VNi2O4 (P2/m, #10); r2SCAN+rVV10; density 5.73 g/cm³; energy above competing phases 167 meV/atom; cohesive energy 5.43 eV/atom
VCr3O6 (R3, #146); r2SCAN+U; calculated least direct gap 1.34 eV
lutetium orthotantalate (I4_1/amd, #141); r2SCAN meta-GGA; density 8.21 g/cm³; energy above competing phases 159 meV/atom [observed: LuTaO4 (phase not stated): density = 9.75 g/cm³]
Nb2CuS4 (Pmc2_1, #26); DFT (PBE); magnetic moment 0.00 μB/atom